Q: What does PBEsol give for Cd3Pd (Pm-3m) (on the lattice of ZrCd3)?
A: The elastic constant C44 is 23.67 GPa, the ν_H is 0.349, the isotropic aggregate V_P is 2.765 km s⁻¹, the polycrystalline shear wave velocity is 1.332 km s⁻¹ and the θ_D from elastic constants is 162.9 K.

Q: What does PET-OMat-S (machine-learned potential) give for Y2InAlN4 (P3m1)?
A: The elastic constant C44 is 31.01 GPa.

Task: estimate the PET-OMat-S (machine-learned potential) result for FeNi2Pt (R-3m).
Answer: elastic constant C44 66.96 GPa, ν_H 0.321, isotropic aggregate V_P 5.019 km s⁻¹, polycrystalline shear wave velocity 2.578 km s⁻¹ and θ_D from elastic constants 370.1 K

Task: estimate the SevenNet-l3i5 (machine-learned potential) result for CuNi5Ru (P-6m2).
Answer: elastic constant C44 46.75 GPa, ν_H 0.352, isotropic aggregate V_P 5.342 km s⁻¹, polycrystalline shear wave velocity 2.554 km s⁻¹ and θ_D from elastic constants 379.0 K

Task: estimate the PBE result for AlCuNi (F-43m).
Answer: elastic constant C44 10.55 GPa

Q: What does PET-MAD-S 1.6 (machine-learned potential) give for Cd2SSe (R-3m)?
A: The elastic constant C44 is 34.04 GPa, the ν_H is 0.304, the isotropic aggregate V_P is 4.240 km s⁻¹, the polycrystalline shear wave velocity is 2.249 km s⁻¹ and the θ_D from elastic constants is 269.0 K.

Q: What does RPBE give for CaF2-type nickel disilicide?
A: The elastic constant C44 is 64.91 GPa, the ν_H is 0.347, the isotropic aggregate V_P is 6.497 km s⁻¹, the polycrystalline shear wave velocity is 3.147 km s⁻¹ and the θ_D from elastic constants is 439.0 K.

Q: What does PET-OMat-S (machine-learned potential) give for AsCeIr (P6_3/mmc)?
A: The elastic constant C44 is 29.60 GPa and the ν_H is 0.427.

Task: estimate the MACE-MPA-0 (machine-learned potential) result for CoNi2Pt (P4mm).
Answer: elastic constant C44 128.7 GPa, ν_H 0.304, isotropic aggregate V_P 5.306 km s⁻¹, polycrystalline shear wave velocity 2.818 km s⁻¹ and θ_D from elastic constants 405.7 K

Task: estimate the PET-OMat-S+D3(BJ) (machine-learned potential) result for anti-K2NiF4-type As2Ba4O.
Answer: elastic constant C44 18.07 GPa

Q: What does PET-MAD-S 1.6 (machine-learned potential) give for Mg2MoP2F (P-6m2)?
A: The elastic constant C44 is 18.59 GPa.

Q: What does MACE-MPA-0 (machine-learned potential) give for Ge2Ir3SiTa3 (P-6)?
A: The elastic constant C44 is 102.2 GPa.

Q: What does PET-MAD-S 1.6+D3(BJ) (machine-learned potential) give for alpha-anhydrous magnesium chloride (R-3m)?
A: The elastic constant C44 is 6.13 GPa and the ν_H is 0.241.

Task: estimate the PET-MAD-S 1.6 (machine-learned potential) result for SnSi3C2Ge2 (P3m1).
Answer: elastic constant C44 47.53 GPa, ν_H 0.265, empirically predicted hardness H_V 8.821 GPa, isotropic aggregate V_P 6.322 km s⁻¹, polycrystalline shear wave velocity 3.574 km s⁻¹ and θ_D from elastic constants 461.2 K

Task: estimate the PBEsol result for Bi2InN3 (P-3m1) (remark: doubtful).
Answer: elastic constant C44 55.80 GPa, ν_H 0.340, isotropic aggregate V_P 4.547 km s⁻¹, polycrystalline shear wave velocity 2.237 km s⁻¹ and θ_D from elastic constants 301.8 K

Task: estimate the MACE-MPA-0 (machine-learned potential) result for FeNiSi2O6 (R-3).
Answer: elastic constant C44 22.13 GPa

Q: What does MACE-MPA-0 (machine-learned potential) give for HgS3SeZn3 (P3m1)?
A: The elastic constant C44 is 21.58 GPa.

Q: What does PBE give for GaIn2P3 (P3m1) (on the lattice of In2GaAs3) (remark: doubtful)?
A: The elastic constant C44 is 27.56 GPa, the ν_H is 0.175, the isotropic aggregate V_P is 4.288 km s⁻¹, the polycrystalline shear wave velocity is 2.691 km s⁻¹ and the θ_D from elastic constants is 291.5 K.

Q: What does PET-MAD-S 1.6 (machine-learned potential) give for Ga2STe (R-3m)?
A: The elastic constant C44 is 21.48 GPa, the ν_H is 0.330, the isotropic aggregate V_P is 3.898 km s⁻¹, the polycrystalline shear wave velocity is 1.963 km s⁻¹ and the θ_D from elastic constants is 235.7 K.

Task: estimate the PET-OMat-S (machine-learned potential) result for CrLiSSe (R3m).
Answer: elastic constant C44 19.88 GPa, ν_H 0.260, isotropic aggregate V_P 4.885 km s⁻¹, polycrystalline shear wave velocity 2.784 km s⁻¹ and θ_D from elastic constants 356.6 K

Q: What does MACE-MPA-0 (machine-learned potential) give for trirutile zinc tantalate?
A: The elastic constant C44 is 75.51 GPa, the ν_H is 0.301, the isotropic aggregate V_P is 6.005 km s⁻¹, the polycrystalline shear wave velocity is 3.206 km s⁻¹ and the θ_D from elastic constants is 467.1 K.

Task: estimate the MACE-MPA-0 (machine-learned potential) result for AlAs3In2 (P3m1).
Answer: elastic constant C44 19.69 GPa, ν_H 0.320, empirically predicted hardness H_V 3.470 GPa, isotropic aggregate V_P 4.229 km s⁻¹, polycrystalline shear wave velocity 2.174 km s⁻¹ and θ_D from elastic constants 240.4 K

Task: estimate the MACE-MPA-0 (machine-learned potential) result for AlN2Y (P-6m2).
Answer: elastic constant C44 107.6 GPa and ν_H 0.314

Q: What does PET-OMAD-S (machine-learned potential) give for hexagonal diamond elemental tin?
A: The elastic constant C44 is 15.15 GPa.